crystal; symmetry; system; functional; remark; surface energy per unit area [J/m^2]
RbAgS3; C2/c; (001) surface, 14.0 Å film; DFT-LDA; doubtful: it includes the strain energy of another functional's geometry; 0.24
cubic CrSbSe(001) surface; No. 198; 9.4 Å thick; PET-OMat-S (machine-learned potential); -; 0.59
monoclinic SnSc5Te5(010) surface; No. 12; 8.7 Å thick; HSE06 hybrid DFT; doubtful: it includes the strain energy of another functional's geometry; 0.42
monoclinic In2Sr2O5(100) surface; No. 12; 19.2 Å thick; HSE06 hybrid DFT; -; 0.57
tetragonal Ga5Sc4Ca(110) surface; No. 123; 9.5 Å thick; HSE03; doubtful: it includes the strain energy of another functional's geometry; 1.02
orthorhombic PrGeSi(110) surface; No. 74; 4.3 Å thick; DFT (PBEsol); doubtful; 0.97
tetragonal ZnBeS2(110) surface; No. 122; 7.2 Å thick; DFT-LDA; doubtful: it includes the strain energy of another functional's geometry; 0.87
orthorhombic NbTi2Ge6(001) surface; No. 21; 20.2 Å thick; PET-OMAD-S (machine-learned potential); -; 1.56
hexagonal Ga2Mg(0001) surface; No. 194; 3.4 Å thick; optB86b-vdW; doubtful: it includes the strain energy of another functional's geometry; 1.46
Nb8Fe; Fmmm; (010) surface, 9.7 Å film; r2SCAN meta-GGA; -; 2.39
HfPd2Au; P4/mmm; (110) surface, 9.7 Å film; DFT (PBEsol); -; 1.46
tetragonal Al3IrFe2(110) surface; No. 123; 4.1 Å thick; HSE06 hybrid DFT; doubtful: it includes the strain energy of another functional's geometry; 1.39
orthorhombic La2OSe2(100) surface; No. 36; 8.3 Å thick; HISS+SOC; doubtful: it includes the strain energy of another functional's geometry; 0.85
KNaPdSe2; Cmc21; (110) surface, 7.1 Å film; r2SCAN meta-GGA; doubtful: it includes the strain energy of another functional's geometry; 0.80
cubic ZnNiY2(110) surface; No. 225; 9.7 Å thick; SevenNet-l3i5 (machine-learned potential); -; 0.63
trigonal Cu4Ag5(10-10) surface; No. 157; 8.3 Å thick; r2SCAN+D3(BJ); -; 1.55